First-principles data

r2SCAN run on Ga1 Ge1 O1 Sc1 (R3̄m) finished: mass per unit volume = 5.119 g/cm³, average nearest-neighbour interatomic distance = 2.176 angstrom, length of lattice vector a = 3.823 angstrom, c = 31.26 angstrom, mean radius of the first coordination shell around the gallium site = 1.882 angstrom
r2SCAN run on ordered Zr₂AlSb₀.₅P₀.₅ (Pm), ε_biax = +3% in the (001) plane, all other strains zero finished: density of electronic states g(E) within roughly 0.2 eV on either side of the Fermi level = 0.316 states/eV per atom
PBE run on ordered KSnAs₀.₅Sb₀.₅ (P3m1), -2% axial strain in the [11̄00] direction finished: computed minimum direct band gap = 0.255 eV
PBEsol run on C1 Hf3 N2 (C2/m) finished: density of electronic states g(E) within roughly 0.4 eV on either side of the Fermi level = 0.251 states/eV per atom